Calculated properties

1. clean Mo(110) surface versus an a-SiO2 surface with 4.1 OH groups per nm², initial uptake of bis(cyclopentadienyl)dihydridomolybdenum with no inhibitor, 10 Pa precursor partial pressure: transition-state theory on rev-vdW-DF2//r²SCAN+rVV10 (no better than guessing on published processes) (remark: this method missed its lab check on sticking probabilities; first steps on ideal surfaces, not a film's selectivity; one patch of a glass that a learned potential made; the slab has a lower form; this approach missed its lab check on selectivity; uptake on Mo(110) may be too high; uptake on SiO2 may be too high) orders of magnitude by which uptake on Mo(110) is faster than on SiO2 at 350 °C 6.5